Simulation summary

When Ni₈Nb (space group I4/mmm) is calculated with r²SCAN, the bulk modulus K is 223 GPa.

When ReW₇Lu₁₅PbO₄₈ (space group P1) is calculated with r2SCANh, the cell volume per atom is 12.0 A^3/atom.

We ran HSE06 on inverse spinel Al₂NiO₄ (space group Imma) and found that its calculated minimum vertical gap between the valence and conduction bands is 5.08 eV.

We ran HSE06 on As₆S₅ (space group P1) and found that its calculated band gap Eg is 2.26 eV.

We ran r²SCAN on GaPt₂Si (space group P2₁/m) and found that its heat of formation is -0.75 eV atom⁻¹.

We ran PBEsol on ZrGe (space group Fm-3m) and found that its calculated band gap Eg is 0.00 eV. Experimentally, ZrGe (Pnma) has a band gap of 0 eV (metallic, no gap).

We ran r2SCAN+U on Mo₉CoBa₁₀O₄₀ (space group I4̄) (remark: the magnetic order is undecided) and found that its magnetic moment is 0.02 μB/atom.

When V2MoO8 (space group P21/m) is calculated with r2SCAN+U, the magnetic moment is 0.00 μB/atom.

We ran r²SCAN on the (11-20) surface of Ba2RuGe3 (space group P-62m) (remark: perhaps lowered by a distortion) and found that its surface energy is 0.54 J/m^2.

We ran r²SCAN on PbHf2GeO8 (space group I-42m) and found that its elastic shear modulus is 43 GPa and its elastic modulus (E) is 119 GPa.

We ran r²SCAN on OsHf (space group Cmcm) and found that its theoretical density is 17.26 g cm⁻³, its cohesion energy is 7.53 eV atom⁻¹ and its Fermi-level density of states is 0.751 per eV per atom.

We ran r²SCAN on InTa₃ (space group P4/nmm) and found that its magnetic moment is 0.00 μB/atom.

We ran r2SCAN+rVV10 on CsSc3O5 (space group P-6m2) and found that its heat of formation is -3.38 eV atom⁻¹.

We ran r2SCAN+U on NiCr2O7 (space group Pa-3) and found that its heat of formation is -1.53 eV atom⁻¹.

We ran HSE06+D3 on Ti₆PoS₁₄ (space group R3̄) and found that its calculated band gap Eg is 1.22 eV.

We ran r²SCAN on CsHf12N15 (space group P-31m) and found that its heat of formation is -1.77 eV atom⁻¹.

We ran r²SCAN on LaB₃C₃ (space group Pm3̄n) and found that its theoretical density is 5.81 g cm⁻³ and its cohesion energy is 6.59 eV atom⁻¹.

When K₂B₃C₁₃ (space group P6/mmm) is calculated with r²SCAN, the magnetic moment is 0.00 μB/atom.

We ran PBEsol on TiV2B4 (space group Immm) and found that its cell volume per atom is 8.6 A^3/atom.

When apatite Ca₅P₃O₁₂F is calculated with r²SCAN, the calculated band gap Eg is 6.41 eV.

We ran r²SCAN on SrCaTi2O6 (space group Pmc21) and found that its bulk modulus K is 157 GPa.

When a PtRhGe₂(011) slab (space group Pmn2₁) is calculated with r²SCAN, the surface energy is 1.58 J/m^2.

When Sn₂HfO₄ (space group P4₂/mbc) is calculated with r²SCAN, the bulk modulus K is 64 GPa.

We ran r²SCAN on a Ga₈TlLi₇Te₁₆(100) slab (space group P4̄) and found that its surface energy is 0.23 J/m^2.

When La₃SbTe₃ (space group R3c) is calculated with PBEsol, the heat of formation is -1.55 eV atom⁻¹.

When the (11-1) surface of Lu2Ru2Sn (space group C2/c) is calculated with r²SCAN, the r2SCAN-calculated energy of nondissociative adsorption of N₂ is -1.62 eV.

We ran r²SCAN on Al3V3O8 (space group R3m) and found that its bulk modulus K is 218 GPa.

When Ir₂Ta (space group Pnma) is calculated with r2SCAN, from the Fermi surface, the average plasma frequency is 3.72 eV.

When V_S× in Ba₇Ge₂S₆ (space group Imm2) (S-rich) is calculated with r²SCAN, the defect formation energy is 4.21 eV.

When Mg₄Ca₉Sb₉ (space group Pbam) is calculated with r²SCAN, the cell volume per atom is 29.8 A^3/atom.

When BiSrBaCs₃O₆ (space group C2) is calculated with HSE06, the calculated band gap Eg is 2.93 eV.

We ran HSE06 on BeBaO₂ (space group I4̄2d) and found that its calculated minimum vertical gap between the valence and conduction bands is 5.47 eV and its calculated band gap with SOC is 5.03 eV.